Calculated properties

* CrNi₁₄Ga [P4/mmm]: r2SCAN meta-GGA Ni–Ni nearest-neighbor distance 2.45 Å, closest Cr–Ni contact distance 2.48 Å, closest Ni–Ga contact distance 2.48 Å
* LaAg₆Al₆ [Immm]: r2SCAN meta-GGA closest Ag–Al contact distance 2.69 Å, Al–Al nearest-neighbor distance 2.69 Å, closest La–Ag contact distance 3.15 Å